Calculated properties

compound	symmetry	method	E_mix (ref. Cd4ZnTe5 and Hg4ZnTe5, both Cm) [meV per atom]
Cd3Hg5Zn2Te10	P1, no. 1	DFT (PBEsol)	3.212